First-principles data

α-cristobalite SiO2(101) with 4.9 single silanols per nm², band of the Hf-O stretch of OH bonded to Hf (mixed with the bend of OH bonded to Hf; the 2nd highest in wavenumber of 3 such; one mode per cell) at the reacting site before the step Hf-O-H* + InMe3 → Hf-O-InMe2* + CH4 (earlier: HfCl4 binds at O-H and loses Cl as HCl, then H2O replaces the grafted group's Cl with OH, releasing HCl (three times)), 1.6 nm² cell | rev-vdW-DF2 (remark: such values missed their lab check in r2SCAN+rVV10; less sure, as it couples to atoms that were held) | harm. freq. 609 cm⁻¹
hydroxylated monoclinic HfO₂(-111) with terminal and bridging OH densities of 2.3 and 2.3 nm⁻² respectively, band of the antisymmetric Mo-O stretch of O bonded to Hf and Mo (2 modes per cell) at the reacting site before the step O-H* + O-MoO2Cl* → (O)2MoO2* + HCl (earlier: MoO2Cl2 binds at O-H and loses Cl as HCl), cell area 1.3 nm² | GGA-PBEsol (remark: such values missed their lab check in r2SCAN+rVV10; other bonds also changed, which the equation doesn't show) | intensity-weighted average harmonic wavenumber 808 cm⁻¹